When H2O adsorbed on a full inhibitor layer of acetic acid (bound by AcOH + OH* → C2H3O2* + H2O; 0.7 per nm²) on methylated a-SiO₂ (SiOCH model) with 2.8 Si-CH₃ and 1.4 OH per nm² (1.45 nm² cell) is calculated with transition-state theory on rev-vdW-DF2//r2SCAN+rVV10 (remark: r2SCAN+rVV10 missed its lab check on layers' densities and losses; one patch of a glass that a learned potential made; the slab may have a lower form), the activation energy for molecular desorption from the Arrhenius equation at 250 °C is 0.36 eV, the base-10 logarithm of the rate constant for desorption of the intact molecule in s⁻¹ at 150 °C is 10.8, the base-10 logarithm of the rate constant for desorption of the intact molecule in s⁻¹ at 250 °C is 11.7, the base-10 logarithm of the rate constant for desorption of the intact molecule in s⁻¹ at 350 °C is 12.2 and the base-10 logarithm of the rate constant for desorption of the intact molecule in s⁻¹ at 450 °C is 12.6.